Computed values

formula & symmetry & system & functional & result \\
\hline
Ge1 Hf1 N4 Sn2 & Cm & +1.5% uniaxial strain along [100] & DFT-PBE & unit-cell edge length a 9.674 Å; b lattice parameter 5.883 Å; lattice constant c 5.328 Å; ρ_calc 7.089 g cm⁻³; average nearest-neighbor distance 2.000 Å; shortest Hf nearest-neighbour distance 2.035 Å \\
Cr4 Mn1 O10 & C2/m & - & PBE+U & unit-cell edge length a 19.98 Å; b lattice parameter 3.728 Å; lattice constant c 10.88 Å; cell angle beta (conventional cell) 99.60 ° \\